First-principles data

Calculations on a surface W atom (bonded to 10 W, and to N of the adsorbate; 0.1 Å above the adsorbate-free surface's top heavy atom; one of 2 alike) beside intact adsorbed NH2 on clean W(110) surface (coverage 0.88 per nm²) with PBEsol ΔSCF on r2SCAN+rVV10 geometries (remark: its lab check passed, but had no case like this; at best metastable, as a reacted form is lower) yield a core-level W 4f7/2 binding energy (from the Fermi level, calibrated to one measured line) of 31.30 eV and a core-level W 4f7/2 binding-energy shift (relative to the substrate's own line) of -0.09 eV.